Calculated properties

r2SCAN meta-GGA predicts that ordered Ta2Ge0.5Si0.5 (space group P4/mcc, tetragonal) has an electrons per atom (filled shells, Ta 5d) of 4.1, a band centre from the Fermi level (filled shells, Ta 5d) of -2.61 eV, an electrons per atom (filled shells, Ge 4s) of 1.2, a band centre from the Fermi level (filled shells, Ge 4s) of -10.30 eV, an electrons per atom (filled shells, Ge 4p) of 3.0 and a band centre from the Fermi level (filled shells, Ge 4p) of -4.61 eV.
r2SCAN meta-GGA gives AgGa3Al3 (space group P-1, triclinic) an electrons per atom (filled shells, Al 3p) of 2.0 and a band centre from the Fermi level (filled shells, Al 3p) of -4.60 eV.